Relaxed structures from a DFT study of Y on Cd's site in CdTe (F-43m)

They can include metastable forms, forms that only their symmetry keeps from distorting, and reference structures, such as a clean host or a free molecule. Many lattices were held, and may come from another functional. Learned potentials proposed many of the starting structures, and made any amorphous part.

A supercell with the defect (107 Cd, 108 Te and 1 Y atoms, charge +1), relaxed in r2SCAN:
216
Lattice="0 0 19.6721 0 19.6724 0 -19.6724 0 0" pbc="T T T"
Cd -13.093 0.001 -0.001
Cd -6.579 0 0.001
Cd -9.836 3.285 0
Cd -3.335 3.335 0.032
Cd -6.57 6.571 0.004
Cd -0.001 6.579 -0.001
Cd -16.387 9.836 0
Cd -9.836 9.836 0.001
Cd -3.286 9.837 0
Cd -13.102 13.102 0.005
Cd 0.001 13.092 0.001
Cd -16.337 16.337 0.033
Cd -9.836 16.388 0.001
Y -19.669 19.67 0
Te -11.47 1.64 1.641
Te -4.93 1.64 1.639
Te -14.738 4.934 1.649
Te -8.198 4.92 1.64
Te -1.639 4.931 1.639
Te -18.032 8.201 1.64
Te -11.472 8.199 1.643
Te -4.921 8.199 1.64
Te -14.752 11.473 1.64
Te -8.201 11.472 1.644
Te -1.64 11.469 1.641
Te -18.033 14.742 1.64
Te -11.474 14.752 1.641
Te -14.741 18.033 1.639
Te -8.201 18.032 1.642
Te -17.968 1.706 1.704
Te -4.933 14.738 1.65
Te -1.703 17.971 1.7
Cd -9.837 0 3.285
Cd -3.335 0.036 3.334
Cd -13.102 3.281 3.28
Cd -6.569 3.289 3.289
Cd -0.035 3.337 3.337
Cd -16.392 6.571 3.28
Cd -9.836 6.56 3.282
Cd -3.288 6.571 3.287
Cd -13.112 9.836 3.283
Cd -6.561 9.837 3.283
Cd 0 9.835 3.285
Cd -16.384 13.102 3.288
Cd -9.837 13.112 3.283
Cd -3.28 13.101 3.281
Cd -19.639 16.341 3.334
Cd -13.103 16.384 3.289
Cd -6.57 16.393 3.281
Cd -16.336 19.639 3.335
Te -14.738 1.649 4.935
Te -8.198 1.639 4.921
Te -1.639 1.64 4.932
Te -18.023 4.934 4.935
Te -11.473 4.919 4.921
Te -4.918 4.92 4.919
Te -14.751 8.198 4.921
Te -8.197 8.197 4.92
Te -1.64 8.198 4.921
Te -18.032 11.473 4.92
Te -11.475 11.475 4.92
Te -4.92 11.474 4.921
Te -1.648 14.739 4.933
Te -14.754 14.753 4.919
Te -8.198 14.752 4.921
Te -18.033 18.034 4.931
Te -11.474 18.033 4.921
Te -4.931 18.024 4.933
Cd -6.569 0.003 6.569
Cd 0 0 6.58
Cd -16.392 3.28 6.571
Cd -9.835 3.282 6.56
Cd -3.289 3.289 6.571
Cd -13.112 6.559 6.56
Cd -6.561 6.56 6.561
Cd -0.005 6.57 6.571
Cd -16.389 9.836 6.56
Cd -9.836 9.836 6.559
Cd -3.283 9.836 6.561
Cd -19.668 13.103 6.569
Cd -13.112 13.112 6.56
Cd -6.56 13.113 6.56
Cd -16.384 16.384 6.57
Cd -9.837 16.391 6.561
Cd -3.279 16.392 6.571
Cd -13.103 19.668 6.571
Te -18.032 1.641 8.203
Te -11.471 1.642 8.201
Te -4.92 1.639 8.199
Te -14.751 4.92 8.199
Te -8.197 4.919 8.197
Te -1.64 4.921 8.2
Te -18.029 8.2 8.2
Te -11.475 8.197 8.197
Te -4.92 8.197 8.197
Te -14.752 11.475 8.197
Te -8.198 11.475 8.197
Te -1.642 11.472 8.2
Te -18.032 14.751 8.199
Te -11.475 14.753 8.197
Te -4.92 14.752 8.198
Te -14.753 18.033 8.199
Te -8.199 18.03 8.2
Te -1.64 18.031 8.203
Cd -16.388 0 9.837
Cd -9.835 0 9.836
Cd -3.284 0 9.836
Cd -13.111 3.282 9.836
Cd -6.561 3.282 9.836
Cd 0 3.285 9.837
Cd -16.389 6.561 9.836
Cd -9.836 6.559 9.836
Cd -3.283 6.562 9.836
Cd -13.112 9.836 9.835
Cd -6.56 9.837 9.835
Cd 0.001 9.837 9.835
Cd -16.389 13.111 9.835
Cd -9.837 13.113 9.835
Cd -3.282 13.112 9.836
Cd -13.112 16.39 9.835
Cd -6.56 16.39 9.836
Cd 0.001 16.387 9.836
Te -14.751 1.639 11.474
Te -8.2 1.642 11.473
Te -1.64 1.64 11.472
Te -18.032 4.921 11.474
Te -11.475 4.92 11.475
Te -4.921 4.921 11.473
Te -14.752 8.197 11.475
Te -8.198 8.198 11.474
Te -1.642 8.201 11.471
Te -18.029 11.472 11.472
Te -11.475 11.475 11.474
Te -4.92 11.475 11.474
Te -14.751 14.751 11.473
Te -8.197 14.752 11.474
Te -1.64 14.751 11.474
Te -18.031 18.031 11.471
Te -11.471 18.029 11.472
Te -4.92 18.033 11.474
Cd -13.101 0.004 13.102
Cd 0 -0.001 13.094
Cd -16.383 3.289 13.102
Cd -9.837 3.283 13.111
Cd -3.281 3.281 13.101
Cd -19.668 6.572 13.102
Cd -13.111 6.561 13.111
Cd -6.561 6.561 13.112
Cd -16.389 9.836 13.111
Cd -9.836 9.837 13.112
Cd -3.282 9.837 13.11
Cd -13.111 13.113 13.112
Cd -6.561 13.112 13.111
Cd -0.004 13.102 13.102
Cd -16.391 16.391 13.101
Cd -9.835 16.39 13.111
Cd -3.288 16.384 13.102
Cd -6.57 19.669 13.102
Te -18.032 1.639 14.741
Te -4.933 1.65 14.739
Te -1.65 4.935 14.738
Te -18.022 14.737 14.738
Te -14.737 18.022 14.738
Te -1.64 18.033 14.742
Te -11.473 1.639 14.752
Te -14.753 4.919 14.753
Te -8.199 4.921 14.752
Te -18.032 8.199 14.752
Te -11.475 8.197 14.753
Te -4.921 8.2 14.751
Te -14.751 11.474 14.752
Te -8.197 11.475 14.752
Te -1.64 11.474 14.751
Te -11.472 14.751 14.752
Te -4.919 14.753 14.753
Te -8.198 18.033 14.751
Cd -16.336 0.034 16.335
Cd -19.637 3.338 16.333
Cd -0.035 16.334 16.335
Cd -3.335 19.64 16.338
Cd -9.836 0 16.388
Cd -13.101 3.289 16.383
Cd -6.571 3.282 16.391
Cd -16.384 6.57 16.384
Cd -9.837 6.561 16.39
Cd -3.282 6.573 16.391
Cd -13.111 9.837 16.39
Cd -6.562 9.837 16.39
Cd 0 9.837 16.387
Cd -16.391 13.101 16.392
Cd -9.835 13.112 16.39
Cd -3.29 13.102 16.383
Cd -13.1 16.392 16.392
Cd -6.571 16.383 16.383
Te -14.741 1.64 18.033
Te -8.201 1.64 18.032
Te -1.7 1.702 17.969
Te -18.033 4.931 18.032
Te -11.473 4.92 18.033
Te -4.933 4.935 18.023
Te -14.751 8.198 18.032
Te -8.2 8.201 18.03
Te -1.641 8.203 18.031
Te -18.031 11.47 18.031
Te -11.471 11.472 18.031
Te -4.921 11.474 18.033
Te -14.737 14.738 18.024
Te -1.639 14.739 18.033
Te -8.198 14.752 18.034
Te -17.969 17.967 17.966
Te -11.47 18.032 18.032
Te -4.931 18.033 18.033
Cd -16.338 3.336 19.638
Cd -3.337 16.334 19.636
Cd -13.102 6.57 19.668
Cd -6.57 13.103 19.669
